Crystal  Space group  System  Method  Result
cubic diamond (C)  -  (Al_{C}–Al_{C}) defect complex, charge +1, spin 1/2, about Cs symmetry, nucleus: C with 3 C at 1.50 to 1.53 Å and 1 Al at 1.86 Å, 2.8 Å from the atom with the most spin, mean of 2 alike  hybrid DFT (HSE06)  A_iso(¹³C) 17.4 MHz; axial component b of the carbon-13 hyperfine tensor (A∥ = a + 2b) 8.88 MHz; integrated spin magnetization in the atom's Voronoi volume 0.071 electrons; s-orbital spin population in the atom's PAW sphere 0.004 electrons; Np↑ − Np↓ in the atom's PAW sphere 0.046 electrons
4H-SiC  P6_3mc, no. 186  (Be_{Si}–H_{i}) defect complex, 4H polytype, charge 0, spin 1/2, on the quasi-cubic site of Si, about C1 symmetry, nucleus: C with 1 Be at 1.78 Å and 3 Si at 1.85 to 1.87 Å, 3.14 Å from the atom with the most spin  DD-PBE0 on HSE06 geometries  A_iso(¹³C) 9.68 MHz; axial component b of the carbon-13 hyperfine tensor (A∥ = a + 2b) 11.5 MHz; integrated spin magnetization in the atom's Voronoi volume 0.106 electrons